Computed values

Cu (copper) (Fm-3m), Cr solute–vacancy exchange jump into a neighboring Cu site, jump vector (0, 0.5, 0.5) in fractional coordinates, jump length 2.53 Å; r²SCAN (remark: not checked against measurements); saddle-point energy relative to the initial state 0.58 eV
reactant complex of the gas-phase oxidative addition Ru(tmm)(CO)2 + HI → RuH(tmm)I(CO)2, singlet; tmm: trimethylenemethane; ωB97X-D3(BJ); ΔS(298 K, 1 bar) relative to separated reactants -132.8 J/(mol K); net Hirshfeld charge on the first reactant moiety -0.19 e
amorphous SiO2 with 4.1 OH per 100 Å² of surface, reaction O-[C4H12NSi]* + Hf(NEtMe)4 → O-Hf(NEtMe)3* + [C4H12NSi]NEtMe (Hf(NEtMe)4 = tetrakis(ethylmethylamido)hafnium) at a full inhibitor layer of bis(dimethylamino)dimethylsilane (bound by SiMe2(NMe2)2 + H* → SiC4H12N* + C2H7N; 2.1 per nm²), surface cell area 1.45 nm², p = 10 Pa; transition-state theory on r²SCAN+rVV10 (remark: not checked against measurements; an unconfirmed saddle; one patch of a glass that a learned potential made; the slab has a lower form; with estimated vibrations); log10 of the forward prefactor in s⁻¹ at 250 °C, with the adsorbed state as the initial state 8.7; log10 of the rate constant from the adsorbed state in s⁻¹ at 250 °C -13.9
Al3Ni5 (Cmmm), top-surface normal (011), J ∥ [100], single crystal, p = 0, b > a setting; r²SCAN + a Boltzmann size-effect model (remark: not checked against measurements; its bulk resistivity comes from a calculation that missed its lab check); 295 K resistivity of a 5 nm-thick film 23.2 μΩ-cm; 295 K resistivity of a 10 nm-thick film 17.1 μΩ-cm; 295 K resistivity of a 20 nm-thick film 13.8 μΩ-cm
the reaction TiI3* → TiI2* + I* on Si/Ti-terminated C54-TiSi2(131) (axes a < b < c); optB88-vdW//rev-vdW-DF2 (remark: this method puts whole depositions too far uphill); reaction energy at infinite separation of the adsorbed species -0.33 eV
tetragonal P42/nmc Hf0.5Zr0.5O2 with Mg substituting 3.12% of the cation sites and charge-compensating vacancies on 1.56% of the O sites, polar-phase (001) in-plane lattice, ε∥ = +1%, this phase in its lowest-energy epitaxial orientation, single quasirandom Zr16Hf15MgO63 supercell; r²SCAN (remark: the same calculation in r2SCAN+rVV10 missed its lab check; the tetragonal cell is distorted, and is tetragonal only on average); mean static dielectric constant at fixed strain 40.8; static ε^S33 in the film frame, with the fourfold axis in the film plane 51.7; lowest principal static dielectric constant at constant strain 19.5; intermediate principal low-frequency dielectric constant at constant strain, ionic plus electronic 49.7; maximum principal static dielectric constant, strain-clamped 53.2
the reaction Co(CO)* → Co* + CO* on Co/Si-terminated CoSi2(110); rev-vdW-DF2 (remark: this method puts whole depositions too far uphill); reaction energy at infinite separation of the adsorbed species -0.18 eV
N adsorbed on clean Ir(111), coverage 3.9 nm⁻², cell area 0.76 nm²; r²SCAN+rVV10; broken backbonds per supercell 0.0